Calculated properties

r²SCAN on a learned potential's paths predicts that magnesium vacancy (Va_Mg) diffusion in pyrite-type MgO2 (ion charge: 2, path: the easiest) has a diffusion barrier of 1.89 eV. HSE06 predicts that He migration by the interstitial mechanism in C in Fd-3m (diamond-cubic, charge 0) has a 3D migration barrier of 2.29 eV. RPA+ on HSE06's orbitals gives interstitial tantalum (Ta_i) diffusion in zinc-blende BAs (q=0, unpaired electrons: 1) (remark: this method missed its lab check) a 3D migration barrier of 3.18 eV. r²SCAN predicts that Au migration by the interstitial mechanism in Si3N4 (β-phase, charge +1) (remark: this method missed its lab check) has a migration barrier along [0 0 1] of 0.21 eV. r²SCAN predicts that interstitial beryllium (Be_i) diffusion in 3C-SiC (q=+2) (remark: this method missed its lab check) has a 3D migration barrier of 2.61 eV. HSE06 gives interstitial indium (In_i) diffusion in α-quartz GeO2 in P3_121, #152 (q=+3) a migration barrier along [0 0 1] of 0.42 eV. r²SCAN predicts that interstitial sulfur (S_i) diffusion in α-quartz SiO2 in P3_221, #154 (q=0) has a migration barrier along [0 0 1] of 1.01 eV and an upper limit on E_mig for 3D diffusion of 1.60 eV. r²SCAN predicts that interstitial sodium (Na_i) diffusion in As1 Ga1 (q=+1) has a 3D migration barrier of 1.01 eV. HSE06 predicts that interstitial potassium (K_i) diffusion in rutile TiO2 in P4_2/mnm, #136 (q=+1) has a migration barrier along [0 0 1] of 1.52 eV. r²SCAN predicts that interstitial fluorine (F_i) diffusion in ordered zinc-blende InGaAs2 in P-4m2, #115 (q=-1) (remark: The lowest form's or the saddle's largest moves, in the smaller cell and then in HSE06, add up to over 0.8 Å, so HSE06's value is less sure) has an energy barrier for migration within the (0 0 1) plane of 0.67 eV and an upper limit on E_mig for 3D diffusion of 1.36 eV. HSE06 gives interstitial magnesium (Mg_i) diffusion in θ-Al2O3 in C2/m, #12 (q=+2) a migration barrier along [0 1 0] of 0.51 eV. HSE06 on a learned potential's paths predicts that magnesium vacancy (Va_Mg) diffusion in Mg2 O4 Ti1 in P4_122, #91 (ion charge: 2, path: the easiest) has a diffusion barrier of 0.80 eV. RPA+ on HSE06's orbitals predicts that interstitial nitrogen (N_i) diffusion in zinc-blende ZnS (q=-1) (remark: this method missed its lab check) has a 3D migration barrier of 1.45 eV. r²SCAN predicts that interstitial antimony (Sb_i) diffusion in Cd1 Te1 (q=+1) (remark: The search reached its limit of time before it had tried every likely hop, so a lower path is likelier than usual) has a 3D migration barrier of 0.55 eV. HSE06 predicts that interstitial iron (Fe_i) diffusion in Te1 Zn1 (q=0, unpaired electrons: 2) (remark: The search reached its limit of time before it had tried every likely hop, so a lower path is likelier than usual; By HSE06's final energies the form with 4 unpaired electrons is 0.06 eV lower, but its own barrier failed a test; this method missed its lab check) has a 3D migration barrier of 0.74 eV. RPA+ on HSE06's orbitals predicts that interstitial silver (Ag_i) diffusion in rhombohedral LiTaO3 (q=+1) (remark: this method missed its lab check) has a 3D migration barrier of 2.08 eV. r²SCAN+rVV10 on a learned potential's paths gives interstitial copper (Cu_i) diffusion in stannite Cu2HgSnTe4 (path: the easiest) a diffusion barrier of 0.24 eV. HSE06 gives diffusion of the Ti_Hf-Va_Hf complex in monoclinic HfO2 (q=-4) (remark: this method missed its lab check) a migration barrier along [0 0 1] of 2.41 eV. r²SCAN on a learned potential's paths predicts that oxygen vacancy (Va_O) diffusion in perovskite LaScO3 (ion charge: -2, path: the easiest) has a diffusion barrier of 0.54 eV. HSE06 on a learned potential's paths predicts that Ca migration by the vacancy mechanism in CaNbO4 in P-1 (charge: 2, path: the easiest) has a diffusion barrier of 1.49 eV. r²SCAN predicts that interstitial gold (Au_i) diffusion in ordered crystalline InGaZnO4 in P2/m, #10 (q=+1) (remark: r2SCAN's barrier changed by +0.31 eV from the smaller supercell to the larger, so it may not be converged in the cell's size) has a migration barrier along [0 1 0] of 1.08 eV, an upper-bound migration energy Em parallel to the (0 0 1) plane of 1.32 eV and an upper limit on E_mig for 3D diffusion of 2.78 eV. RPA+ on HSE06's orbitals gives yttrium vacancy (Va_Y) diffusion in rhombohedral YOF (q=-3) (remark: not checked against measurements) a migration energy for a single jump over the shortest distance (3.58 Å) of 3.39 eV. r²SCAN predicts that interstitial nitrogen (N_i) diffusion in wurtzite BeO (q=-3) (remark: this method missed its lab check) has a 3D migration barrier of 2.94 eV. HSE06 predicts that interstitial bromine (Br_i) diffusion in Ga1 N1 (q=-1) has a 3D migration barrier of 1.31 eV.